According to r²SCAN, the (0 0 1) face of AgBS2 in C2/c (t_film = 11.6 Å) has an ionization energy of 6.1 eV. At the r2SCAN+D3(BJ) level, a 2D slab of WMoSSe3 in P2_1/m (2-layer) shows an ionization energy of 5.0 eV. At the HSE06 level, the (010) surface of LuHOSe in P21/m (3.9 Å film) shows an ionization energy of 5.5 eV. According to LDA, the (1 0 0) face of Rb2NiCl5 in I4mm (t_film = 14.1 Å) has an ionization energy of 6.3 eV. According to r²SCAN, S substituting for Te (3-fold site) in a sheet of Sb2Te3 (1 in 36) (remark: doubtful) has an ionization energy of 5.2 eV. According to mBEEF, a 2D slab of InNbO3 in R-3 (thickness 1 layer) has an ionization energy of 6.0 eV. According to HSE06, the (1 0 0) face of Be2Zn3SSe4 in I-4m2 (t_film = 5.7 Å) has an ionization energy of 6.1 eV. At the WC level, the (110) surface of Pb3SnSe3Te in P4mm (9.4 Å film) shows an ionization energy of 4.1 eV.